Simulation summary

According to HISS, a (11-20)-oriented surface of ordered Na0.5Li0.5O (space group P63/mmc, no. 194) (thickness t = 6.6 Å) has an ionization potential of 5.35 eV.
At the r²SCAN+D3(BJ) level, a (001)-oriented surface of Ag2ZnF5 (space group Cmcm, no. 63) (thickness t = 10.6 Å) shows a work function of 7.13 eV.
According to r²SCAN+SOC, the neutral sulfur self-interstitial (S_i) in Zr3AlS (space group Cmcm, no. 63) (supercell size: 30 atoms, reference: pure elements) has a formation energy of -0.87 eV.
At the HSE level, a (10-10)-oriented surface of Mg3Pt2PdGa3 (space group P-62m, no. 189) (thickness t = 18.1 Å) shows a theoretical band gap of 0.00 eV.
At the HISS level, a (101)-oriented surface of Y3Rh2Sn (space group P4/mmm, no. 123) (thickness t = 9.7 Å) shows a density of states within about 0.2 eV of the Fermi level of 0.326 states/eV per atom.
According to r²SCAN, ZrIrSn (space group Pnma, no. 62) has a density of states within about 0.4 eV of the Fermi level of 0.477 states/eV per atom.
According to r²SCAN, cesium substituting for rubidium (CsRb) (site 1 of 2) in Rb2Mo3As3 (space group P-6m2, no. 187) (1 out of 8) has a density of states within about 0.4 eV of the Fermi level of 0.511 states/eV per atom.
At the GGA-PBEsol level, Pt substituting for Ni (site 3 of 5) in Ni12AlSi3 (space group P4/mmm) (8.33% Pt) shows a density of states within about 0.4 eV of the Fermi level of 0.768 states/eV per atom.
At the BEEF-vdW level, a (101) film of TaCu5 (film thickness ca. 10 Å, Miller indices {301} in the underlying tetragonal lattice, Pt substitution at the outermost Cu positions) shows a work function of 5.22 eV.
At the HSE level, HfWAg (space group P4/nmm, no. 129) shows a density of states within about 0.4 eV of the Fermi level of 0.360 states/eV per atom.
At the r²SCAN+SOC level, the (100) surface of NaPdTl2F6 (space group I4/mmm) (11.9 Å film) (remark: doubtful: it includes the strain energy of another functional's geometry) shows a surface energy of 0.35 J/m2.
According to GGA-PBEsol, a neutral In vacancy in Sc4Ru3In (space group P4/mmm) (32-atom cell) has a density of states within about 0.4 eV of the Fermi level of 0.569 states/eV per atom.
According to GGA-PBEsol, yttrium substituting for lanthanum (YLa) in LaAuS2 (space group Pbcm, no. 57) (1 out of 8) has a substitution energy of 0.49 eV.
At the GGA-PBEsol level, PbCd3S4 (space group Cm, no. 8) shows an electron effective mass of 0.37 m_e.
According to HSE, vanadium substituting for copper in copper(II) molybdate-III (1 out of 4) (remark: not the ground state) has a net spin moment of the cell of 2 μB and a largest spin moment on one atom of 0.771 μB.
At the PET-OMat-S (machine-learned potential) level, RbHgBr3 (space group C2/m, no. 12) shows a bulk modulus of 7 GPa.
At the TM level, boron substituting for silicon (BSi) (site 1 of 2) in MoSi7C8 (space group I-4m2, no. 119) (1 out of 14) shows a density of states within about 0.4 eV of the Fermi level of 0.125 states/eV per atom, a spin polarisation near the Fermi level of 47.11 %, a net spin moment of the cell of 2.97 μB and a largest spin moment on one atom of 1.105 μB.
According to r²SCAN+rVV10, magnesium substituting for bismuth (Mg_Bi) (site 2 of 2) in Bi4V2O11 (space group P-1, no. 2) (1 out of 8) has a theoretical widest gap near the Fermi level of 1.769 eV and a theoretical gap between filled and empty levels of 0.339 eV.
At the MACE-MPA-0+D3(BJ) (machine-learned potential) level, KHBr2 (space group P63/mmc, no. 194) (remark: without LO-TO splitting) shows a highest zone-center phonon of 1842 cm-1.
At the TM level, Ag5Cu2 (space group I4/mmm, no. 139) shows a density of states within about 0.4 eV of the Fermi level of 0.283 states/eV per atom.
According to r²SCAN, a (100)-oriented surface of SrRuSi3 (space group I4mm, no. 107) (thickness t = 8.4 Å) has a theoretical band gap of 0.00 eV.
At the SevenNet-l3i5 (machine-learned potential) level, the (101) surface of V5WRu4 (space group P4/mmm) (11.7 Å film) shows a surface energy of 2.31 J/m2.
According to HSE, phosphorus substituting for sulfur (PS) (site 1 of 2) in ordered Hg0.5Zn0.5S (space group Pna21, no. 33) (1 out of 16) (remark: doubtful: it includes the strain energy of another functional's geometry) has a substitution energy of 2.48 eV.
At the HSE level, bismuth substituting for germanium (BiGe) in SrCuPtGe2 (space group I-4m2, no. 119) (1 out of 10) shows a substitution energy of -0.09 eV.